Calculated properties

At the RPBE level, the (02-21) Zr2NiAl3 surface (R-3m) shows a RPBE molecular adsorption energy of N2 of -1.28 eV.